Computed values

Q: What does r²SCAN give for substitutional C on the Ga site at the As-core 90° Shockley partial in gallium(III) arsenide [F-43m, no. 216] (Burgers vector 1/6⟨112⟩, line along ⟨110⟩, glide plane (111), core structure: glide set, with the double-period reconstruction, one defect per 16.0 Å of line)?
A: The distance from C to its nearest atom (in the bulk, charge +1) is 2.11 Å and the Löwdin charge of C (in the bulk, charge +1) is -0.46 e.

Task: estimate the r²SCAN result for substitutional C on the Si site at the 90° Shockley partial dislocation in elemental silicon [Fd-3m, no. 227] (Burgers vector 1/6⟨112⟩, line along ⟨110⟩, glide plane (111), core structure: glide set, with the single-period reconstruction, one defect per 15.4 Å of line).
Answer: distance from C to its nearest atom (at the core, charge 0) 1.95 Å, Löwdin charge of C (at the core, charge 0) -0.81 e, distance of its best site from the core's centre (charge 0) 3.7 Å and excess Voronoi volume of its best site in the clean core (charge 0) -6.1 %